DFT results

We ran RPBE on r2SCAN+rVV10 geometries on an MFM capacitor at V = 0 (film: Pca21 Hf0.5Zr0.5O2 (001), both electrodes: TiN (111) with Ti termination) (8 cation planes thick, ordered alloy, rock-salt TiN strained to fit the film, abrupt single-domain model, polarization counted from cubic fluorite, with Ru in place of the metal of the electrode's first plane at its top interface, polarized toward the top interface) (remark: not checked against measurements) and found that its out-of-plane electric field in the film (negative if it opposes the polarization) is 8.4 MV/cm.
We ran TASK on r2SCAN+rVV10 geometries on a shorted capacitor of wurtzite Al0.67Sc0.33N (0001) between Ti-ended TiN(111) electrodes (8 cation planes thick, ordered alloy with zigzag chains of the rarer cation, rock-salt TiN strained to fit the film, abrupt single-domain model, with 1 N removed and 1 O added for each outermost cation at its top interface, polarized away from the top interface) (remark: not checked against measurements; the electrode is strained by up to 5.6%) and found that its out-of-plane electric field in the film (negative if it opposes the polarization) is 4.1 MV/cm.